Simulation summary

We ran PBEsol on Fe4Si3Ge3 [C222] and found that its volume is 13 Å³/atom.
We ran PBEsol on MnCoNi14 [Amm2] (-3.6% uniaxial strain along [010], other dimensions held) and found that its net moment is 0.8 μB/atom.
When AgRa2ReO6 [Fm-3m] is calculated with HSE06, the calculated smallest direct gap is 2.535 eV.
We ran rev-vdW-DF2 on trigonal TeSe2 [P-3m1] and found that its volume is 27 Å³/atom.